When atomic F on the Al-terminated RuAl(100) surface (the most weakly bound atom of an adsorbed layer of 5.6 F atoms/nm² (4 per cell), with the others left on the surface, most stable site) is calculated with rev-vdW-DF2 (remark: has an imaginary mode, so a lower structure may lie near), the imaginary vibrational frequency of F in the fixed host (lowest of three modes) is 111 cm⁻¹, the imaginary vibrational frequency of F in the fixed host (middle of three modes) is 91 cm⁻¹ and the vibrational frequency of F in the fixed host (highest of three modes) is 571 cm⁻¹.